{"formula": "monoclinic Y9ScIn2N12", "sg": "#12", "xc": "DFT (LDA)", "remark": "doubtful: it includes the strain energy of another functional's geometry", "energy of mixing from Y3ScN4 and Y3InN4 in the R-3m structure [meV/atom]": 8.827}